crystal; space group; theory; DOS within ~0.2 eV of EF [states/eV per atom]; mean carrier speed at the Fermi energy [10⁵ m/s]
Li2MgPb; Fm-3m; WC; 0.263; 8.375